Compound & Theory & Result \\
\hline
Si diffusion via the O–Si⁴⁺–O path at the -0.1%-strained SiO$_{2}$/Si(110) interface (model A, hop around site 8, ∠Si–O–Si = 129° and 153°) & HSE06 (VASP, on a learned potential's structure) & formation energy relative to the atom in crystalline Si 3.78 eV; energy change in the hop 2.41 eV \\
elementary germanium diffusion step from O to O past Si⁴⁺ at the interface of SiO$_{2}$ with (110)-oriented silicon (structural model A, site 1, Si-O-Si bridges of 125° and 138°) & PET-MAD (a learned potential) & formation energy relative to the atom in crystalline Si 4.14 eV; energy change in the hop 0.454 eV \\
Si⁰–Si²⁺–O diffusion pathway for phosphorus at the interface between (001) silicon and SiO$_{2}$ (model A, entry 50: Si–Si = 2.35 Å, Si–O–Si = 148°) subjected to +3.0% strain & PET-MAD (a learned potential) & formation energy relative to the atom in crystalline Si 2.14 eV; migration barrier 1.55 eV \\